{"formula": "an isolated pair of neutral Xe and Pt atoms", "case": "lowest electronic state found, the interaction energy over the bare nuclei's repulsion", "xc": "scalar-relativistic r2SCAN", "remark": "not checked against measurements", "screening function (0.9 Å apart)": 0.00808, "screening function (1 Å apart)": 0.00568, "screening function (1.1 Å apart)": 0.00396}